formula & case & theory & remark & result \\
\hline
amorphous In-Ga oxide (In:Ga = 2:1) & O atom (bonded to 1 In and 2 Ga at 1.88 to 2.11 Å), defect-free, quenched sample 3 & r2SCAN & such values missed their lab check; a learned potential made the glass & quadrupole coupling C_Q of ¹⁷O 4.54 MHz; field-gradient asymmetry η 0.31 \\
amorphous gallium zinc oxide with an atomic Ga:Zn ratio of 5:1 & O atom (bonded to 2 Ga and 1 Zn; 3.79 Å from the defect) at interstitial H (charge -1; as H on metal; nearest metals Ga at 1.6 Å, Ga at 1.6 Å, Ga at 2.9 Å, Ga at 3.0 Å and Ga at 3.3 Å) & HSE06 on r²SCAN geometries & such values missed their lab check; a learned potential made the glass; usually not the lowest form at this charge & quadrupole coupling C_Q of ¹⁷O 5.56 MHz \\